First-principles data

Task: estimate the PBEsol result for ilmenite-type ZnTiO$_3$ (No. 148).
Answer: lowest ω$_{opt}$(Γ) (< 0 if imaginary) 138.5 cm-1, mean high-frequency relative permittivity 5.900, isotropically averaged refractive index n(λ → ∞) 2.429 and signed birefringence (n$_ε$ − n$_ω$) -0.239